First-principles data

compound, system, theory, remark, energy of the heaped or upright form less the flat-lying form [eV]
"Mo2 on S-deficient monolayer MoS2 (freestanding, one S vacancy per 16 top S sites)", "adsorption only, no surface reaction", GGA-PBEsol, the same calculation in r2SCAN+rVV10 missed its lab check; only one of the forms has an atom in the vacancy; rests on an intact structure that is metastable against reacting with the surface; the flat form isn't level, 3.29
cluster of 3 Ni atoms on a 1L h-BN sheet, "adsorption only, no surface reaction", GGA-PBEsol, the same calculation in r2SCAN+rVV10 missed its lab check, -0.57
Ru3 adsorbed on NH2-terminated α-cristobalite SiO2(101) with 4.9 groups per nm², "adsorption only, no surface reaction", GGA-PBEsol, "the same calculation in r2SCAN+rVV10 missed its lab check; may include a change of the surface itself; rests on an intact structure that is metastable against reacting with the surface; the surface is metastable, as it has a lower form", -0.15
Mg_6 cluster on the clean distorted cubic TaN(100) surface, "adsorption only, no surface reaction", RPBE, "the same calculation in r2SCAN+rVV10 missed its lab check; a larger cell may hold a lower, longer shape; the heaped form may be barely stable, or a saddle; a soft, vacancy-free slab, unlike the real crystal", 0.67